Q: What does r2SCAN meta-GGA give for TlAgSnF6 in P312?
A: The average electron effective mass is 0.69 m₀.

Q: What does r2SCAN+SOC give for beta-BaP2O6?
A: The valence-band spin splitting Δv is 0.00 meV and the magnitude of the conduction-band spin splitting is 0.00 meV.

Q: What does r2SCAN meta-GGA give for Sc6SnAs3P2 in C2/m?
A: The bare plasma frequency ωpl is 2.87 eV, the √⟨v_F²⟩ is 5.35 ×10⁵ m/s, the ρλ is 33.3 ×10⁻¹⁶ Ω m², the minimum unscreened plasma frequency is 2.22 eV, the max. plasma freq. is 3.39 eV and the ρλ along the most favorable axis is 23.4 ×10⁻¹⁶ Ω m².

Task: estimate the r2SCAN+rVV10 result for Tl3PbCl5 in P4_1.
Answer: energy above the convex hull 5 meV/atom, atomisation energy per atom 3.16 eV per atom, theoretical density 6.45 g cm⁻³ and DFT+SOC formation energy -1.206 eV per atom